DFT results

| compound | case | theory | remark | band-center energy of the second-lowest W d level in the majority-spin conduction band, referenced to the VBM [eV] | bottom of the second-lowest majority-spin tungsten d level in the conduction band above the valence band edge [eV] | E_top of the second-lowest majority-spin W d conduction-band level − E_VBM [eV] | filling of the second-lowest majority-spin W d level in the conduction band [%] | W character of the second-lowest majority-spin W d resonance in the conduction band [%] |
|---|---|---|---|---|---|---|---|---|
| Zn2SnO4 (P4122) doped with W on 6.25% of the Sn sites (7.7×10²⁰ cm⁻³) | periodic charge-neutral doping, pristine r2SCAN lattice constants, SOC not included | LAK on r²SCAN geometries | not checked against measurements; dopant states pin the Fermi level, so the carrier count is an estimate | 3.25 | 3.14 | 3.34 | 2 | 71 |